First-principles data

MgNbPt2 (P4/mmm)
functional: PBEsol
bulk modulus: 176 GPa

Ta₂MoGa (P4/mmm)
functional: HSE06
remark: without LO-TO splitting
ω_max(Γ): 251 1/cm

LaAuGa₆ (P4/mmm), 10 GPa
functional: r²SCAN
lowest ω_opt(Γ) (< 0 if imaginary): 49.93 1/cm

CsRbH2 (R3m)
functional: r²SCAN
computed energy gap: 3.08 eV

Sc₂In₃N₅ (Imm2)
functional: r²SCAN
static dielectric constant κ: 12.0

B₃N₂P (I4̄m2)
functional: GFN1-xTB (tight binding)
atomic volume: 7.8 Å3/atom

TiCo₂Al₃ (P4/mmm)
functional: PBEsol
atomic volume: 12.7 Å3/atom

CoNi2 (I4/mmm)
functional: EAM (force field)
Voigt–Reuss–Hill shear modulus: 57.62 GPa
polycrystalline Young's modulus (Hill): 151.8 GPa
single-crystal elastic constant C11: 257.9 GPa
single-crystal elastic constant C12: 74.64 GPa
single-crystal elastic constant C13: 103.8 GPa
single-crystal elastic constant C33: 176.5 GPa

Li2InAlSe3S (Cm)
functional: PET-MAD-S 1.6 (machine-learned potential)
ΔHf: -1.19 eV/atom

Sr₆Ca₂N₄Se (R3m), +1.6% biaxial strain parallel to (0001), zero out-of-plane strain
functional: LDA
computed energy gap: 0.32 eV

Y₂GeSe (R3̄m)
functional: HISS
DOS near EF (about ±0.4 eV): 0.111 states/eV per atom

Ir2Bi2SeS (P21)
functional: r²SCAN
frequency of the highest optical mode at Γ in the computed cell: 314.2 1/cm
ΔH_mix relative to IrBiSe (P213) and IrBiS (P213): 9.966 meV/atom

WTaS₂Se₂ (P6̄m2)
functional: HSE06+D3(BJ)
atomic volume: 18.6 Å3/atom

Al₅As₃Se₃ (Pmm2)
functional: r²SCAN
ΔHf: -0.80 eV/atom

LaHfN₂ (R3̄m)
functional: SCAN+rVV10
computed energy gap: 0.00 eV

InAlGa₂O₆ (Cm)
functional: SevenNet-0 (machine-learned potential)
atomic volume: 11.5 Å3/atom

CdHg₃Tl₄Cl₄ (I4̄2m)
functional: HSE06
computed energy gap: 0.00 eV

TiMoCAs (P6̄m2)
functional: PBEsol
remark: without LO-TO splitting
ω_max(Γ): 641 1/cm

La2InGa3Al4 (Amm2), -0.8% uniaxial strain along [001]
functional: r²SCAN
atomic volume: 21.3 Å3/atom

In₄AlGaN₆ (Pm), uniaxial strain ∥ [100]: +2%
functional: HSE06
first-shell N bond distance (max.): 2.200 Å
⟨ε⊥⟩: -0.573 %

monoclinic WO3 (P21/c)
functional: PBEsol
lowest ω_opt(Γ) (< 0 if imaginary): 26.29 1/cm

LaNi₂Al₃ (P6/mmm)
functional: LDA
DOS near EF (about ±0.2 eV): 0.640 states/eV per atom

Mg₂Sc₂Ni (I4/mmm), +1% biaxial strain parallel to (001)
functional: r²SCAN
a-axis length: 3.238 Å
cell parameter along the c axis: 19.32 Å
density: 3.235 g/cc
average nearest-neighbor distance: 2.878 Å
shortest bond length from Ni to its first coordination sphere: 2.732 Å
first-shell Ni bond distance (max.): 2.732 Å

boron(III) chloride (P6₃/m), 4 GPa
functional: vdW-DF3-opt2
lowest ω_opt(Γ) (< 0 if imaginary): 76.16 1/cm